DFT results

single Au adatom on hydroxylated α-Al2O3(0001), with 15.3 bridging OH per nm², no reaction with the surface / rev-vdW-DF2 (remark: the same calculation in r2SCAN+rVV10 missed its lab check) / binding energy against the free atom (positive if bound) 0.82 eV